Computed values

Ca2Ni16Ga in R3m; r2SCAN meta-GGA; ħω_p: 3.09 eV; Fermi velocity vF (rms): 2.09 ×10⁵ m/s; ρ0λ product: 16.0 ×10⁻¹⁶ Ω m²; ωp,min: 2.86 eV; max. plasma freq.: 3.20 eV; resistivity × MFP along the best axis: 15.0 ×10⁻¹⁶ Ω m²
Zr10Bi7 in P-31m; r2SCAN meta-GGA; ħω_p: 2.02 eV; Fermi velocity vF (rms): 2.40 ×10⁵ m/s; ρ0λ product: 32.7 ×10⁻¹⁶ Ω m²; ωp,min: 1.89 eV; max. plasma freq.: 2.24 eV; resistivity × MFP along the best axis: 28.8 ×10⁻¹⁶ Ω m²
Ga4Ir2ZrY in Amm2; r2SCAN meta-GGA; ħω_p: 3.99 eV; Fermi velocity vF (rms): 4.38 ×10⁵ m/s; ρ0λ product: 14.6 ×10⁻¹⁶ Ω m²; ωp,min: 3.00 eV; max. plasma freq.: 4.80 eV; resistivity × MFP along the best axis: 10.2 ×10⁻¹⁶ Ω m²
Ga5ZnAg6 in C2/m; r2SCAN meta-GGA; ħω_p: 7.75 eV; Fermi velocity vF (rms): 11.2 ×10⁵ m/s; ρ0λ product: 9.67 ×10⁻¹⁶ Ω m²; ωp,min: 6.98 eV; max. plasma freq.: 8.30 eV; resistivity × MFP along the best axis: 8.44 ×10⁻¹⁶ Ω m²
ZnNi2Zr2 in Immm; r2SCAN meta-GGA; ħω_p: 3.94 eV; Fermi velocity vF (rms): 3.34 ×10⁵ m/s; ρ0λ product: 11.8 ×10⁻¹⁶ Ω m²; ωp,min: 2.99 eV; max. plasma freq.: 4.86 eV; resistivity × MFP along the best axis: 9.07 ×10⁻¹⁶ Ω m²
ordered Mg0.5Zn0.5Zr2 in P4/mmm; r2SCAN meta-GGA; ħω_p: 3.42 eV; Fermi velocity vF (rms): 3.16 ×10⁵ m/s; ρ0λ product: 14.7 ×10⁻¹⁶ Ω m²; ωp,min: 2.75 eV; max. plasma freq.: 3.70 eV; resistivity × MFP along the best axis: 12.3 ×10⁻¹⁶ Ω m²
Zn15Pd2La2 in R-3m; r2SCAN meta-GGA; ħω_p: 3.71 eV; Fermi velocity vF (rms): 4.94 ×10⁵ m/s; ρ0λ product: 18.9 ×10⁻¹⁶ Ω m²; ωp,min: 3.33 eV; max. plasma freq.: 4.37 eV; resistivity × MFP along the best axis: 14.3 ×10⁻¹⁶ Ω m²
PdSe2 in R-3m; r2SCAN+rVV10; ħω_p: 1.85 eV; Fermi velocity vF (rms): 3.64 ×10⁵ m/s; ρ0λ product: 53.4 ×10⁻¹⁶ Ω m²; ωp,min: 1.83 eV; max. plasma freq.: 1.90 eV; resistivity × MFP along the best axis: 49.0 ×10⁻¹⁶ Ω m²
CoHfGe in Pnma; r2SCAN meta-GGA; ħω_p: 1.78 eV; Fermi velocity vF (rms): 2.11 ×10⁵ m/s; ρ0λ product: 36.4 ×10⁻¹⁶ Ω m²; ωp,min: 1.66 eV; max. plasma freq.: 1.98 eV; resistivity × MFP along the best axis: 31.3 ×10⁻¹⁶ Ω m²
V2CAs in P63/mmc; r2SCAN meta-GGA; ħω_p: 4.03 eV; Fermi velocity vF (rms): 3.49 ×10⁵ m/s; ρ0λ product: 11.7 ×10⁻¹⁶ Ω m²; ωp,min: 3.72 eV; max. plasma freq.: 4.58 eV; resistivity × MFP along the best axis: 9.35 ×10⁻¹⁶ Ω m²
PtTi3 in Pm-3n; r2SCAN meta-GGA; ħω_p: 3.15 eV; Fermi velocity vF (rms): 2.90 ×10⁵ m/s; ρ0λ product: 15.3 ×10⁻¹⁶ Ω m²; degree of spin polarization of the current: 14 %
Mo6SrTe6 in P-6; r2SCAN+rVV10; ħω_p: 1.60 eV; Fermi velocity vF (rms): 4.04 ×10⁵ m/s; ρ0λ product: 112 ×10⁻¹⁶ Ω m²; ωp,min: 0.27 eV; max. plasma freq.: 2.74 eV; resistivity × MFP along the best axis: 41.8 ×10⁻¹⁶ Ω m²
Ru2BaP2 in I4/mmm; r2SCAN meta-GGA; ħω_p: 3.36 eV; Fermi velocity vF (rms): 5.14 ×10⁵ m/s; ρ0λ product: 23.5 ×10⁻¹⁶ Ω m²; ωp,min: 2.61 eV; max. plasma freq.: 3.68 eV; resistivity × MFP along the best axis: 20.3 ×10⁻¹⁶ Ω m²
Rh2MnW in P4/mmm; r2SCAN meta-GGA; ħω_p: 5.06 eV; Fermi velocity vF (rms): 4.24 ×10⁵ m/s; ρ0λ product: 9.69 ×10⁻¹⁶ Ω m²; ωp,min: 4.68 eV; max. plasma freq.: 5.75 eV; resistivity × MFP along the best axis: 8.29 ×10⁻¹⁶ Ω m²
Ga2NiNb6 in P-62m; r2SCAN meta-GGA; ħω_p: 2.81 eV; Fermi velocity vF (rms): 2.69 ×10⁵ m/s; ρ0λ product: 18.4 ×10⁻¹⁶ Ω m²; ωp,min: 1.92 eV; max. plasma freq.: 4.04 eV; resistivity × MFP along the best axis: 9.86 ×10⁻¹⁶ Ω m²
Fe2Ac2Si2C in C2/m; r2SCAN meta-GGA; ħω_p: 0.93 eV; Fermi velocity vF (rms): 2.25 ×10⁵ m/s; ρ0λ product: 140 ×10⁻¹⁶ Ω m²; ωp,min: 0.78 eV; max. plasma freq.: 1.03 eV; resistivity × MFP along the best axis: 113 ×10⁻¹⁶ Ω m²
Mn5Mo2SiB2 in P4/mbm; r2SCAN meta-GGA; ħω_p: 2.46 eV; Fermi velocity vF (rms): 1.96 ×10⁵ m/s; ρ0λ product: 17.4 ×10⁻¹⁶ Ω m²; ωp,min: 2.20 eV; max. plasma freq.: 2.91 eV; resistivity × MFP along the best axis: 12.4 ×10⁻¹⁶ Ω m²
ScPdAl in Pnma; r2SCAN meta-GGA; ħω_p: 3.77 eV; Fermi velocity vF (rms): 4.66 ×10⁵ m/s; ρ0λ product: 17.4 ×10⁻¹⁶ Ω m²; ωp,min: 2.76 eV; max. plasma freq.: 4.26 eV; resistivity × MFP along the best axis: 14.4 ×10⁻¹⁶ Ω m²
PdAsS in Pca21; r2SCAN meta-GGA; ħω_p: 3.37 eV; Fermi velocity vF (rms): 3.84 ×10⁵ m/s; ρ0λ product: 18.3 ×10⁻¹⁶ Ω m²; ωp,min: 2.91 eV; max. plasma freq.: 3.99 eV; resistivity × MFP along the best axis: 14.2 ×10⁻¹⁶ Ω m²
SrCuGaAl in R3m; r2SCAN meta-GGA; ħω_p: 4.78 eV; Fermi velocity vF (rms): 7.09 ×10⁵ m/s; ρ0λ product: 16.3 ×10⁻¹⁶ Ω m²; ωp,min: 4.03 eV; max. plasma freq.: 5.12 eV; resistivity × MFP along the best axis: 15.4 ×10⁻¹⁶ Ω m²
RhRuNi in Imm2; r2SCAN meta-GGA; ħω_p: 5.68 eV; Fermi velocity vF (rms): 3.98 ×10⁵ m/s; ρ0λ product: 6.49 ×10⁻¹⁶ Ω m²; ωp,min: 5.11 eV; max. plasma freq.: 6.34 eV; resistivity × MFP along the best axis: 5.50 ×10⁻¹⁶ Ω m²
Zn2La in Imma; r2SCAN meta-GGA; ħω_p: 3.69 eV; Fermi velocity vF (rms): 3.58 ×10⁵ m/s; ρ0λ product: 14.2 ×10⁻¹⁶ Ω m²; ωp,min: 3.64 eV; max. plasma freq.: 3.74 eV; resistivity × MFP along the best axis: 13.3 ×10⁻¹⁶ Ω m²
Ga2Pd9Sc in P4/mmm; r2SCAN meta-GGA; ħω_p: 3.78 eV; Fermi velocity vF (rms): 3.35 ×10⁵ m/s; ρ0λ product: 13.3 ×10⁻¹⁶ Ω m²; ωp,min: 3.13 eV; max. plasma freq.: 4.07 eV; resistivity × MFP along the best axis: 12.0 ×10⁻¹⁶ Ω m²
Pt3MgLa2Si4 in P-4m2; r2SCAN meta-GGA; ħω_p: 4.52 eV; Fermi velocity vF (rms): 6.77 ×10⁵ m/s; ρ0λ product: 16.8 ×10⁻¹⁶ Ω m²; ωp,min: 2.72 eV; max. plasma freq.: 5.19 eV; resistivity × MFP along the best axis: 12.8 ×10⁻¹⁶ Ω m²